Computed values

PBEsol run on ScInO3 (P6_3/mmc, no. 194) finished: V/N = 12.7 Å³/atom